First-principles data

According to r2SCAN meta-GGA, the (001) surface of Ag2CdZn (P4/mmm) has a work function of 3.95 eV.
At the r2SCAN meta-GGA level, the (112) surface of AgAu5Ge (P4/mmm) shows a work function of 4.99 eV.
According to r2SCAN meta-GGA, cubic Ti3Pt (211) (No. 223) has a work function of 3.69 eV.
According to r2SCAN meta-GGA, tetragonal Fe4CoAl5 (103) (No. 123) has a work function of 4.33 eV.
At the GGA-PBEsol level, monoclinic Hf5Zr2N2 (401) (No. 12) shows a work function of 3.71 eV.
At the r2SCAN+rVV10 level, tetragonal Zr3Ge (101) (No. 86) shows a work function of 3.62 eV.
At the r2SCAN meta-GGA level, monoclinic La2Ir2In (101) (No. 15) shows a work function of 3.23 eV.
According to r2SCAN+rVV10, the (210) surface of Ti2TcOs (Fm-3m) has a work function of 4.08 eV.
At the GGA-PBEsol level, the (01-15) surface of AgSbTe2 (R-3m) shows a work function of 4.32 eV.
According to GGA-PBEsol, trigonal Cr5Si (11-20) (No. 164) (no spin) has a work function of 4.96 eV.
At the r2SCAN+rVV10 level, orthorhombic HfAsS (010) (No. 71) shows a work function of 4.83 eV.
According to r2SCAN+rVV10, cubic KBaTa2O6 (211) (No. 225) has a work function of 2.65 eV.